Simulation summary

hybrid DFT (HSE06) run on orthorhombic ordered Ba₀.₅Sr₀.₅CuGe₃ in Amm2 finished: enthalpy of formation = -0.33 eV atom⁻¹
EAM (force field) run on (100) tetragonal Ta₈Pd surface in I4/mmm, 9.6-Å-thick slab finished: specific surface energy = 2.54 J m⁻²
PET-OMAD-S (machine-learned potential) run on β-MoSi2 in P6222, Cu substituting for Mo, 1 in 9 finished: substitutional energy = 3.30 eV
DFT (PBEsol) run on tetragonal GaB₄P₄Sb in I4̄, point defect C_P, on 1 of 16 sublattice sites finished: substitutional energy = 2.19 eV
DFT (r2SCAN) run on monoclinic Rb₂MgZn₂Se₄ in C2/m finished: enthalpy of formation = -1.20 eV atom⁻¹
DFT (PBEsol) run on tetragonal ZrAgIn₂ in P4/mmm, point defect Ta_Zr, on 1 of 8 sublattice sites (remark: doubtful) finished: substitutional energy = 1.85 eV
DFT (PBEsol) run on monoclinic Pd₃Cu₂In in C2/m, point defect Mg_In, on 1 of 6 sublattice sites finished: average DOS within approximately ±0.4 eV of the Fermi level = 0.303 states/eV per atom
DFT (r2SCAN) run on monoclinic AlGaSeSTe in Cc finished: cell volume per atom = 27.4 A^3/atom
DFT (PBEsol) run on orthorhombic Ag₂SnS₂Te in Cmc2₁ finished: K0 = 53 GPa
DFT (r2SCAN) run on tetragonal La₅Ag in P4/mmm, point defect Zn_Ag, on 1 of 4 sublattice sites finished: average DOS within approximately ±0.4 eV of the Fermi level = 1.378 states/eV per atom
r²SCAN+D3(BJ)-ATM run on Cs2NaVI6 in P-3m1, neutral Ar interstitial, 30-atom cell, from the pure elements (remark: doubtful: it includes the strain energy of another functional's geometry) finished: E_f = -0.03 eV
DFT (LDA) run on YRu2Ga2C in P4/mmm, Ag substituting for Ru, 1 in 8 finished: average DOS within approximately ±0.4 eV of the Fermi level = 0.486 states/eV per atom
DFT (LDA) run on (110) tetragonal LuAu₄ surface in I4/m, 14.1-Å-thick slab finished: average DOS within approximately ±0.2 eV of the Fermi level = 0.361 states/eV per atom
PET-OMAD-S (machine-learned potential) run on Hf₃ZrTiSe₉Cl, 2D sheet, middle pair (remark: doubtful) finished: binding energy Eb of the defect pair (negative for attraction) = 0.313 eV
r²SCANh run on triclinic Sc₂Bi₃SbTe₉ in P1, point defect Sb_Bi⁰ (site 3 of 3), 30-site supercell finished: calculated largest spacing between adjacent energy levels near the Fermi level = 1.376 eV, calculated occupied-unoccupied gap = 1.376 eV
SCAN+rVV10 run on AgCuZn2 in I-4m2, (100) surface, 5.6 Å film finished: electron work function = 4.48 eV
DFT (PBEsol) run on trigonal In₂Ga₄PAs₅ in P3m1, point defect Pb_In (next to 1 As and 3 P), on 1 of 8 sublattice sites finished: substitutional energy = 1.30 eV
rev-vdW-DF2 run on monoclinic ordered GaTe₀.₅S₀.₅ in Cm finished: K0 = 28 GPa
HISS run on ordered MoS₀.₅SeTe₀.₅, 2D sheet (remark: doubtful) finished: electron affinity (EA) = 3.57 eV
OFR2 run on MgLa2Co2 in P4/mbm, (101) surface, 8.7 Å film (remark: doubtful: it includes the strain energy of another functional's geometry) finished: specific surface energy = 0.70 J m⁻²
DFT (r2SCAN) run on (100) tetragonal NbCu₂ surface in I4/mmm, 5.4-Å-thick slab finished: specific surface energy = 2.33 J m⁻²
DFT (PBEsol) run on (100) tetragonal VHfTaC₃ surface in I4mm, 7.8-Å-thick slab finished: calculated band gap Eg = 0.00 eV
rVV10 run on As2Se3 in P-3m1, sheet, 2 layers finished: valence band maximum below the vacuum level = 5.48 eV
vdW-DF-C09 run on orthorhombic TlIn₄I₅ in Immm, point defect V_In⁰ (site 2 of 2), 30-atom cell, μi = μi(pure element) (remark: doubtful: it includes the strain energy of another functional's geometry) finished: E_f = 1.05 eV
PET-OMat-S (machine-learned potential) run on tetragonal CsCuBr₃ in I4/mmm finished: minimum optical phonon frequency ω_min at the Γ point (imaginary modes negative) = 19.36 1/cm
DFT (PBEsol) run on triclinic Be₆Nb₈V in P1, near configuration finished: average DOS within approximately ±0.4 eV of the Fermi level = 0.930 states/eV per atom, binding energy Eb of the defect pair (negative for attraction) = 0.190 eV
SCAN+rVV10 run on Ag6P2Te7S in Pm (remark: doubtful: it includes the strain energy of another functional's geometry) finished: enthalpy of formation = 0.02 eV atom⁻¹
r²SCAN+SOC run on rhombohedral Au₃AgSn₃ in R3̄ finished: average DOS within approximately ±0.4 eV of the Fermi level = 0.339 states/eV per atom
DFT (r2SCAN) run on Pt2I3Br2Cl in P1 finished: electron effective mass = 0.53 m₀
DFT (PBEsol) run on Ag2GeSTe2 in Cmc21, (100) surface, 13.0 Å film finished: calculated direct band gap = 0.413 eV
hybrid DFT (HSE06) run on monoclinic Pb₄SnSe₂Te₃ in C2/m, point defect As_Te (site 2 of 2), on 1 of 9 sublattice sites (remark: doubtful: the cells may differ in a second way, such as a distortion that only some of them made, so their differences needn't come from the stated change) finished: calculated largest spacing between adjacent energy levels near the Fermi level = 0.671 eV
r²SCAN+SOC run on Ge5Si11 in P3m1, C substituting for Ge (site 3 of 5), 1 in 20 finished: calculated occupied-unoccupied gap = 0.025 eV